| formula | symmetry | method | remark | result |
|---|---|---|---|---|
| rhombohedral Al5N2P3 | R3m | GW (G₀W₀@HSE06) | - | calculated band gap 1.24 eV |
| Na2AgRhCl6 | R3 | PET-OMat-S+D3(BJ) (machine-learned potential) | doubtful: it relaxed to a cell whose proportions differ from the given one's by over 8% | volume 23.4 Å³ per atom |